The band of the scissor of SiH2 bonded to Cl and Si (one mode per cell) at the reacting site after the step SiH2Cl2(g) → SiH2Cl* + Cl* (at an adatom and the nearest rest atom (bare Si and bare Si)) on clean Si(111)-2×2 with adatoms (1.5 nm² cell) was studied in DFT (PBEsol) (remark: the product may have lower forms), where its harm. freq. equals 869 1/cm.